gallium nitride, Mn_Ga-N_i pair, charge 0, spin 5/2, about C1 symmetry, nucleus: Mn with 5 N at 1.89 to 2.07 Å, part of the defect and with the most spin; DD-PBE0 on HSE06 geometries (remark: not checked against measurements; a state with opposed spins is lower; not HSE06's ground state; the sign means little, as η is near 1); quadrupole coupling eQVzz/h of ⁵⁵Mn: -27.7 MHz
ordered Hf0.5Zr0.5O2 [Pc, #7], point defect Mn_Hf, polar orthorhombic phase, Hf and Zr in alternate (001) planes, charge -2, spin 5/2, about C1 symmetry, nucleus: Mn with 6 O at 2.09 to 2.34 Å, part of the defect and with the most spin; DD-PBE0 on HSE06 geometries (remark: not checked against measurements; the sign means little, as η is near 1); quadrupole coupling eQVzz/h of ⁵⁵Mn: -24.0 MHz
tetragonal strontium titanate, point defect Mn_Ti, charge -2, spin 5/2, about Ci symmetry, nucleus: Mn with 6 O at 2.08 to 2.09 Å, part of the defect and with the most spin; r2SCAN on HSE06 geometries (remark: not checked against measurements; some of the distortion may be the host's own); quadrupole coupling eQVzz/h of ⁵⁵Mn: -5.57 MHz
indium phosphide, point defect Mn_In, charge -1, spin 5/2, about Td symmetry, nucleus: Mn with 4 P at 2.48 Å, part of the defect and with the most spin; r2SCAN on HSE06 geometries (remark: not checked against measurements); quadrupole coupling eQVzz/h of ⁵⁵Mn: 0.00 MHz